Computed values

the study of adsorption in HSE06+D4 (starting from r2SCAN's structures) run on SmZnAsO [P4/nmm], (102) surface finished: E_ads of CO (HSE06+D4) = -0.47 eV
the study of adsorption in HSE06+D4 (starting from r2SCAN+rVV10's structures) run on (110)-oriented LuSbSe3 surface [No. 15], slab: large finished: E_ads of CO (HSE06+D4) = -0.66 eV
the study of adsorption in HSE06+D4 (starting from r2SCAN+rVV10's structures) run on (10-14)-oriented MgTiN2 surface [No. 166], slab: large finished: E_ads of CO (HSE06+D4) = -0.46 eV
the study of adsorption in HSE06+D4 (starting from r2SCAN's structures) run on (100)-oriented PdGaOsAsTe2 surface [No. 14], slab: large finished: E_ads of CO (HSE06+D4) = -0.94 eV
the study of adsorption in HSE06+D4 (starting from r2SCAN's structures) run on (02-21)-oriented Sr2BeZn3P4 surface [No. 164] finished: E_ads of CO (HSE06+D4) = -0.59 eV
the study of adsorption in HSE06+D4 (starting from r2SCAN+rVV10's structures) run on PrCuS2 [P21/c], (102) surface finished: E_ads of CO (HSE06+D4) = -0.47 eV
the study of adsorption in HSE06+D4 (starting from r2SCAN's structures) run on (30-1)-oriented ordered BeGeAs0.5P1.5 surface [No. 5] finished: E_ads of CO (HSE06+D4) = -0.92 eV
the study of adsorption in HSE06+D4 (starting from r2SCAN's structures) run on (001)-oriented Ca2BeZn3P4 surface [No. 11] finished: E_ads of CO (HSE06+D4) = -0.79 eV
the study of adsorption in HSE06+D4 (starting from r2SCAN's structures) run on (112)-oriented ZnBeTe2 surface [No. 115] finished: E_ads of CO (HSE06+D4) = -0.88 eV
the study of adsorption in HSE06+D4 (starting from r2SCAN's structures) run on Ag2CdSiSe2S2 [C2], (100) surface finished: E_ads of CO (HSE06+D4) = -0.28 eV
the study of adsorption in HSE06+D4 (starting from r2SCAN's structures) run on (110)-oriented Ag2ScAlHf2Se8 surface [No. 17], slab: large finished: E_ads of CO (HSE06+D4) = -0.77 eV
the study of adsorption in HSE06+D4 (starting from r2SCAN+rVV10's structures) run on (001)-oriented SrCa2GeI2 surface [No. 5], slab: large finished: E_ads of CO (HSE06+D4) = -0.86 eV
the study of adsorption in HSE06+D4 (starting from r2SCAN+rVV10's structures) run on CoGa2S4 (cobalt thiogallate) [No. 82], (100) surface plane, slab: large finished: E_ads of CO (HSE06+D4) = -1.01 eV
the study of adsorption in HSE06+D4 (starting from r2SCAN+rVV10's structures) run on BaHfSe3 [Pnma], (100) surface, slab: large finished: E_ads of CO (HSE06+D4) = -0.83 eV
the study of adsorption in HSE06+D4 (starting from r2SCAN's structures) run on CsZr4O3N3 [P21/m], (001) surface finished: E_ads of CO (HSE06+D4) = -0.10 eV
the study of adsorption in HSE06+D4 (starting from r2SCAN's structures) run on V2S3 (divanadium trisulfide) [No. 11], (10-1) surface plane finished: E_ads of CO (HSE06+D4) = -0.84 eV
the study of adsorption in HSE06+D4 (starting from r2SCAN's structures) run on (10-10)-oriented Ba3Nb2VO9 surface [No. 186] finished: E_ads of CO (HSE06+D4) = -1.15 eV
the study of adsorption in HSE06+D4 (starting from r2SCAN+rVV10's structures) run on wolframite-type NiMoO4 [P2/c], (010) surface, slab: large finished: E_ads of CO (HSE06+D4) = -0.60 eV
the study of adsorption in HSE06+D4 (starting from r2SCAN+rVV10's structures) run on (100)-oriented Zn2BeTe3 surface [No. 36] finished: E_ads of CO (HSE06+D4) = -0.35 eV
the study of adsorption in HSE06+D4 (starting from r2SCAN+rVV10's structures) run on Sn3O4 (tritin tetraoxide) [No. 14], (100) surface plane finished: E_ads of CO (HSE06+D4) = -0.15 eV
the study of adsorption in HSE06+D4 (starting from r2SCAN's structures) run on (114)-oriented Zn3CoSe4 surface [No. 115] finished: E_ads of CO (HSE06+D4) = -0.90 eV
the study of adsorption in HSE06+D4 (starting from r2SCAN's structures) run on (11-20)-oriented ZnAlCrS4 surface [No. 156] finished: E_ads of CO (HSE06+D4) = -1.19 eV
the study of adsorption in HSE06+D4 (starting from r2SCAN+D4's structures) run on (110)-oriented NiPtP4 surface [No. 2], slab: large finished: E_ads of CO (HSE06+D4) = -0.85 eV
the study of adsorption in HSE06+D4 (starting from r2SCAN+rVV10's structures) run on (010)-oriented Nb3I6F surface [No. 64], slab: large finished: E_ads of CO (HSE06+D4) = -0.95 eV